Within HSE06 on r2SCAN geometries, the C recoil in cubic C [Fd-3m, No. 227] (E_PKA = 27.1 eV, one run, T = 0 K, 184 atoms, CN = 4 (C), initial velocity along [-0.04 -0.73 1], 35° off the PKA→bonded neighbor vector, impact parameter b = 0.4 Å to C 2.5 Å ahead) (remark: not checked against measurements) is found to have a stored energy E_stored of the displacement damage after structural relaxation of 7.44 eV.
The S recoil in WS2 (2H polytype, bonded to 3 W, 150-atom cell at 0 K, at r2SCAN+rVV10's lattice, kicked about 3° off the line of one of its bonds, away from that neighbour, 98° from pointing at a bonded neighbour, 133° from the c axis, on a line that passes 0.3 Å from the S atom 4.8 Å ahead, one trajectory after a recoil of 9.95 eV) was studied in HSE06 on r2SCAN geometries (remark: not checked against measurements), where its stored energy E_stored of the displacement damage after structural relaxation equals 6.59 eV.
Within r²SCAN, the O recoil in HfO2 (monoclinic baddeleyite, a < b < c, β = 99°, PKA coordinated by 4 Hf, 192-atom supercell at 0 K, recoil direction about 3° from [-100] and 43° from the direction to a bonded neighbor, impact parameter 1.2 Å to the O atom 2.2 Å ahead, single trajectory at a PKA energy of 20.6 eV) (remark: not checked against measurements) is found to have a stored energy E_stored of the displacement damage after structural relaxation of 5.26 eV.
A recoiling N atom in Si3N4 (β-Si3N4 structure, on a threefold axis, bonded to 3 Si, 182-atom cell at 0 K, kicked along [0.03 -0.27 0.24 1], 41° from pointing at a bonded neighbour, on a line that passes 0.9 Å from the N atom 2.7 Å ahead, one trajectory after a recoil of 17.2 eV) was studied in r²SCAN (remark: not checked against measurements), where its stored energy E_stored of the displacement damage after structural relaxation equals 8.59 eV.
Within PBEsol on r2SCAN geometries, the C recoil in cubic SiC [F-43m, No. 216] (individual trajectory, 184-atom cell, T = 0 K, struck atom bound to 4 Si atoms and given 20.6 eV of kinetic energy, directed about 3° from [111] and 68° from the direction of a bonding partner, Si atom 3.2 Å forward along the recoil axis at a lateral offset of 1.6 Å) (remark: not checked against measurements) is found to have a stored energy E_stored of the displacement damage after structural relaxation of 5.80 eV.
The O recoil in Al2O3 (corundum structure, PKA coordinated by 4 Al, 190-atom supercell at 0 K, recoil direction [1 -0.64 -0.36 -0.5], 54° from the direction to a bonded neighbor, impact parameter 0.7 Å with the O atom 2.6 Å ahead, single trajectory, PKA energy 32.6 eV) was studied in r²SCAN (remark: not checked against measurements), where its stored energy E_stored of the displacement damage after structural relaxation equals 11.44 eV.
The O recoil in SiO2 (α-quartz type, PKA coordinated by 2 Si, 180-atom supercell, 0 K, recoil direction [-0.78 1 -0.22 -0.16], 89° from the direction to a bonded neighbor, impact parameter 0.8 Å with the O atom 3.5 Å ahead, PKA energy 13.1 eV, single trajectory) was studied in HSE06 on r2SCAN geometries (remark: not checked against measurements), where its stored energy E_stored of the displacement damage after structural relaxation equals 8.00 eV.
Within r²SCAN, the O recoil in Si2N2O (sinoite-type, a > b > c, coordinated by 2 Si, 200-atom cell, T = 0 K, initial velocity along [0.34 -0.12 -1], 70° from a bond vector toward a neighbor, aimed to miss the N atom 3.4 Å ahead by 0.9 Å, one run at a recoil energy of 10.9 eV) (remark: not checked against measurements) is found to have a stored energy E_stored of the displacement damage after structural relaxation of 7.25 eV.
The O recoil in cubic MgO [Fm-3m, No. 225] (individual trajectory, 184-atom cell, T = 0 K, struck atom bound to 6 Mg atoms and given 106 eV of kinetic energy, directed about 3° from [100] and 3° from the direction of a bonding partner, Mg atom 2.1 Å forward along the recoil axis at a lateral offset of 0.1 Å) was studied in PBEsol on r2SCAN geometries (remark: not checked against measurements), where its stored energy E_stored of the displacement damage after structural relaxation equals 9.74 eV.
Within HSE06 on r2SCAN geometries, the Ge recoil in cubic Ge [Fd-3m, No. 227] (E_PKA = 27.1 eV, one run, T = 0 K, 144 atoms, CN = 4 (Ge), initial velocity along [0.69 1 -0.38], 54° off the PKA→bonded neighbor vector, impact parameter b = 1.3 Å to Ge 4.5 Å ahead) (remark: not checked against measurements; may depend on the cell's size, as an interstitial ended nearer an image of its vacancy) is found to have a stored energy E_stored of the displacement damage after structural relaxation of 6.42 eV.